Computed values

C₁₄H₁₆F₅N₃O [P1̄] was studied in r2SCAN+rVV10, where its EFG tensor eigenvalue Vzz for O equals 20.8 ×10²¹ V/m², its asymmetry parameter of the electric field gradient at O equals 0.96, its magnitude of the O quadrupole coupling constant equals 12.9 MHz and its highest-frequency O NQR line equals 3.43 MHz.

La₂SnTe [R3̄m] was studied in r2SCAN+rVV10, where its EFG tensor eigenvalue Vzz for Te equals -3.44 ×10²¹ V/m² and its asymmetry parameter of the electric field gradient at Te equals 0.00.